Task: estimate the rev-vdW-DF2 result for CH$_3$CH$_2$CH$_3$ adsorbed on Si-terminated t-MoSi$_2$(112) (remark: this method missed its lab check).
Answer: chemisorption or physisorption energy (negative if bound) -0.32 eV and formation energy ΔE$_f$ with respect to gaseous CH$_4$ and H$_2$ 1.02 eV

Task: estimate the RPBE-D3//r2SCAN+rVV10 result for H2O adsorbed on Si(100)-(2×1), with one Cl on each dimer atom (coverage 0.85 per nm², intact) (remark: not checked against measurements).
Answer: E$_{slab}$+ads − E$_{slab}$ − E$_{ads}$,free -0.20 eV

Task: estimate the HSE06-D3//r2SCAN+rVV10 result for Zr(NMe2)4 adsorbed on amorphous HfO2 with 6.7 OH per nm² (coverage 0.84 per nm², intact) (remark: not checked against measurements; one small patch, and a learned potential made the glass; at best metastable, as a reacted form is lower in r2SCAN+rVV10; a bond of the surface opens).
Answer: E$_{slab}$+ads − E$_{slab}$ − E$_{ads}$,free -2.20 eV

Q: What does ωB97M-V//r2SCAN+rVV10 give for CoCp2 adsorbed on hydroxylated α-Al2O3(0001), with 15.3 bridging OH per nm² (molecular adsorbate, areal density 0.73 nm⁻²) (remark: not checked against measurements)?
A: The E$_{slab}$+ads − E$_{slab}$ − E$_{ads}$,free is -0.82 eV.

Q: What does CCSD(T)-corrected RPA+rSE//r2SCAN+rVV10 give for NH$_3$ on the (0001) face of low-quartz SiO$_2$ bearing 9.7 geminal silanol groups per nm² (molecular adsorbate, areal density 0.70 nm⁻²) (remark: this method missed its lab check)?
A: The E$_{slab}$+ads − E$_{slab}$ − E$_{ads}$,free is -0.50 eV.

Q: What does rev-vdW-DF2//r2SCAN+rVV10 give for AlMe3 adsorbed on amorphous InGaZnO4 with 6.9 OH per nm² (coverage 0.86 per nm², intact) (remark: not checked against measurements; one small patch, and a learned potential made the glass; counts from the monomer, though the vapour can be largely dimers; the surface is metastable, as it has a lower form; at best metastable, as a reacted form is lower in r2SCAN+rVV10)?
A: The E$_{slab}$+ads − E$_{slab}$ − E$_{ads}$,free is -1.58 eV.

Q: What does r2SCAN+rVV10//rev-vdW-DF2 give for CF$_3$CHCHC(CF$_3$)O adsorbed on Al-terminated theta-CuAl$_2$(001) (remark: the same calculation in rev-vdW-DF2 missed its lab check)?
A: The chemisorption or physisorption energy (negative if bound) is -3.50 eV and the E$_f$ (vs. H$_2$O(g), CH$_4$(g), HF(g), H$_2$(g)) is 6.88 eV.

Task: estimate the RPBE-D3//r2SCAN+rVV10 result for HNEtMe adsorbed on hydroxylated monoclinic ZrO2(-111), with 4.5 bridging OH per nm² (molecular adsorbate, areal density 0.75 nm⁻²) (remark: not checked against measurements).
Answer: E$_{slab}$+ads − E$_{slab}$ − E$_{ads}$,free -1.23 eV

Task: estimate the ωB97M-V//r2SCAN+rVV10 result for adsorbed GeH$_4$ on clean AlN(10-10) (molecular adsorbate, areal density 1.08 nm⁻²) (remark: not checked against measurements; at best metastable, as a reacted form is lower in r2SCAN+rVV10).
Answer: E$_{slab}$+ads − E$_{slab}$ − E$_{ads}$,free -0.58 eV

Task: estimate the r2SCAN+rVV10//rev-vdW-DF2 result for NH$_3$/Ir(111) (remark: the same calculation in rev-vdW-DF2 missed its lab check).
Answer: chemisorption or physisorption energy (negative if bound) -1.48 eV

Task: estimate the r2SCAN+rVV10//rev-vdW-DF2 result for CH3C(CH2)OH adsorbed on Al-terminated RuAl(100) (remark: the same calculation in rev-vdW-DF2 missed its lab check).
Answer: chemisorption or physisorption energy (negative if bound) -1.28 eV and ΔE$_{form}$ with CH$_4$, H$_2$O and H$_2$ gases as the energy reference 2.45 eV

Q: What does HSE06-D3//r2SCAN+rVV10 give for HBr adsorbed on bare Si0.5Ge0.5(100), with buckled dimers (p(2×2)) (coverage 0.82 per nm², intact) (remark: the same calculation in r2SCAN+rVV10 missed its lab check; one random arrangement of the alloy; at best metastable, as a reacted form is lower in r2SCAN+rVV10)?
A: The E$_{slab}$+ads − E$_{slab}$ − E$_{ads}$,free is -0.45 eV.

Task: estimate the RPBE-D3//r2SCAN+rVV10 result for SiCl$_4$ adsorbed on the clean, buckled-dimer Ge(100)-p(2×2) surface (molecular adsorbate, areal density 0.78 nm⁻²) (remark: the same calculation in r2SCAN+rVV10 missed its lab check; at best metastable, as a reacted form is lower in r2SCAN+rVV10).
Answer: E$_{slab}$+ads − E$_{slab}$ − E$_{ads}$,free -0.41 eV

Q: What does optB88-vdW//rev-vdW-DF2 give for Ti(CH$_3$)Cl$_3$* on Si-terminated TiSi$_2$(021) (C49 phase, cell with a < c < b) (remark: the same calculation in rev-vdW-DF2 missed its lab check)?
A: The chemisorption or physisorption energy (negative if bound) is -0.57 eV and the formation energy referenced to solid Ti and gas-phase CH$_4$, HCl and H$_2$ is -3.74 eV.

Task: estimate the rev-vdW-DF2 result for tBuCOOH adsorbed on Mo(110), with half a layer of O in threefold hollows (2×1) (coverage 0.89 per nm², intact) (remark: not checked against measurements).
Answer: E$_{slab}$+ads − E$_{slab}$ − E$_{ads}$,free -1.41 eV

Task: estimate the r2SCAN+rVV10//rev-vdW-DF2 result for AlCl adsorbed on Al/Ir-terminated IrAl(110) (remark: the same calculation in rev-vdW-DF2 missed its lab check).
Answer: chemisorption or physisorption energy (negative if bound) -3.93 eV and formation energy with Al(s), HCl(g) and H$_2$(g) as reference states -3.16 eV